hydroxylated (101) face of α-cristobalite SiO2 with 4.9 OH nm⁻² present as single silanols, band of the antisymmetric deformation of CH3 bonded to Si (2 modes per cell) at the reacting site after the step O-H* + SiMe2(NMe2)2 → O-SiMe(NMe2)2* + CH4, cell covering 1.6 square nanometres
functional: PBEsol
remark: such values missed their lab check in r2SCAN+rVV10; the product may have lower forms
intensity-weighted harmonic frequency ΣI_iω_i/ΣI_i: 1380 cm-1

hydrogen-terminated silicon (111) with one hydrogen atom on every surface atom, band of the antisymmetric C-H stretch of CH3 bonded to C (6 modes per cell) at the reacting site after the step Si-H* + Hf(NEtMe)4 → Si-Hf(NEtMe)3* + HNEtMe, cell covering 1.2 square nanometres
functional: rev-vdW-DF2
remark: the product may have lower forms
intensity-weighted harmonic frequency ΣI_iω_i/ΣI_i: 3006 cm-1

m-HfO2, Si-on-Hf substitution, charge -1, C1 symmetry, local vibrational mode: the highest of 2, mainly a stretch of O-Si
functional: HSE06 at r²SCAN's lattice
remark: its lab check passed, but had no case like this
harm. freq.: 876 cm-1

(0001) face of beta-Si3N4 carrying 6.0 NH2 sites and 6.0 NH sites per nm², band of the wag of NH2 bonded to Si (3 modes per cell), cell covering 1.5 square nanometres
functional: rev-vdW-DF2
remark: such values missed their lab check in r2SCAN+rVV10; less sure, as it couples to atoms that were held
intensity-weighted harmonic frequency ΣI_iω_i/ΣI_i: 539 cm-1

θ-Al2O3 (space group C2/m), vacancy of O next to interstitial H, charge -1, at a 3-fold site of O, Cs symmetry, local vibrational mode: the highest of 3, an asymmetric Al-H-Al stretch
functional: r²SCAN
harm. freq.: 2150 cm-1
wavenumber ν̃ in the harmonic approximation for ²H on the defect's H site: 1537 cm-1

gaseous NiCl(OH)⁻, doublet, anion of: chloro(hydroxo)nickel
functional: ωB97X-D3(BJ)
harmonic vibrational wavenumber (mode 1 of 6, in increasing order): 109 cm-1
harmonic vibrational wavenumber (mode 2 of 6, in increasing order): 150 cm-1
harmonic vibrational wavenumber (mode 3 of 6, in increasing order): 324 cm-1
harmonic vibrational wavenumber (mode 4 of 6, in increasing order): 575 cm-1
harmonic vibrational wavenumber (mode 5 of 6, in increasing order): 679 cm-1
harmonic vibrational wavenumber (mode 6 of 6, in increasing order): 3860 cm-1

otherwise H-covered 3C-SiC(001)-2×1, band of the Si-C stretch of CH bonded to C and Si (mixed with the motion of the slab's own bonds; 2 modes per cell) at the reacting site after the step C2H2(g) → C2H2* (at the two atoms of one dimer (bare Si and bare Si)), 1.5 nm² cell
functional: rev-vdW-DF2
remark: the product may have lower forms; less sure, as it couples to atoms that were held
intensity-weighted harmonic frequency ΣI_iω_i/ΣI_i: 702 cm-1